First-principles data

* Ir (111), bare, reaction RuCp2 → Ru(C5H5)* + C5H5* (RuCp2 = bis(cyclopentadienyl)ruthenium), slab cell with a surface area of 1.02 nm²: r2SCAN+rVV10 (remark: not checked against measurements) reaction energy before product desorption, relative to the separated reactants -3.15 eV
* amorphous HfO2 with 6.7 OH per 100 Å² of surface, reaction Hf(NEtMe)4 → Hf(NEtMe)3* + NEtMe* (Hf(NEtMe)4 = tetrakis(ethylmethylamido)hafnium), slab cell with a surface area of 1.19 nm²: ωB97M-V//r2SCAN+rVV10 (remark: not checked against measurements; one patch of a glass that a learned potential made) reaction energy before product desorption, relative to the separated reactants -1.13 eV